Computed values

SevenNet-0 (machine-learned potential) run on Ag3Co3Fe2 (space group P4mm), +2.4% [100] uniaxial strain finished: energy relative to the unstrained structure = 1.478 meV atom⁻¹, uniaxial normal stress (compression negative) = 1.468 GPa
DFT-PBEsol run on Fe3InO6 (space group R3) finished: magnetic moment per atom = 0.50 μ_B/atom
PET-MAD-S 1.6 (machine-learned potential) run on B2 RuTi finished: B_0 = 167 GPa
SevenNet-0+D3(BJ) (machine-learned potential) run on ZrHfSr2O6 (space group Fm-3m) finished: formation energy per atom = -3.40 eV atom⁻¹